First-principles data

Calculations on the Mo3Si(110) surface reaction MoO2Br2* → MoO2Br* + Br* (Si-terminated slab, 20.7 at./nm² of preadsorbed Si) (surface cell area 1.35 nm²) with rev-vdW-DF2 (remark: the surface itself rearranges; the layer rearranges into a lower form than its reference; the layer is metastable; the barrier may be too low, as DFT didn't follow the whole path) yield a TS Mo···Br distance (bond cleavage) of 3.33 Å, a magnitude of the TS imaginary frequency with the slab atoms held fixed of 19 cm^-1, a net QTAIM charge on the adsorbate in the transition state of -2.22 e and a ZPVE correction to the forward barrier height of 0.00 eV.